## pristine molybdenum (110) substrate, surface Mo atom (bonded to 10 Mo, and to 2 C of the adsorbate; level with the adsorbate-free surface's top heavy atom; one of 3 alike) beside intact adsorbed benzaldehyde, θ = 0.89 nm⁻²
r2SCAN ΔSCF on r2SCAN+rVV10 geometries results
remark: its lab check passed, but had no case like this
core-level Mo 3d5/2 binding energy (from the Fermi level, calibrated to one measured line): 227.81 eV
core-level Mo 3d5/2 binding-energy shift (relative to the substrate's own line): -0.08 eV
initial-state part of the Mo 3d5/2 shift (relative to the substrate's own line): -0.01 eV
final-state (screening) part of the Mo 3d5/2 shift (relative to the substrate's own line): -0.07 eV